Computed values

orthorhombic CuSbTe2 (space group #62) was studied in r2SCAN meta-GGA, where its bulk modulus K equals 35 GPa.
Within Boltzmann equation in PET-MAD, on a structure that the potential relaxed and DFT didn't, monoclinic PtGa2O5 (space group #15) (temperature: 300) is found to have an average lattice thermal conductivity at 300 K from the Boltzmann transport equation with a machine-learned potential of 7.64 W/(m·K), a highest principal lattice thermal conductivity at 300 K from the Peierls–Boltzmann equation with a machine-learned force field of 9.07 W/(m·K), a phonon thermal conductivity κ_ph in the direction where it is lowest, from the Boltzmann equation with an ML potential at 300 K of 6.27 W/(m·K), a lattice thermal conductivity anisotropy ratio κ_max/κ_min at 300 K (BTE, machine-learned potential) of 1.45, an isotropic average of κ_l at 300 K in the absence of isotopic disorder (MLFF-based Boltzmann transport calculation) of 7.66 W/(m·K) and a mean frequency-normalised phonon linewidth at 300 K from MLIP-based Boltzmann transport of 1.82 %.
Within r2SCAN+U, LiVO2 (space group C2/m) (remark: the magnetic order is undecided) is found to have a site magnetic moment (max.) of 1.48 Bohr magnetons and a saturation magnetization of 0.00 T.
Within r2SCAN+U, orthorhombic GdTiTaO6 (space group #33) (remark: the magnetic order is undecided) is found to have a net spin moment of 0.00 μB per atom.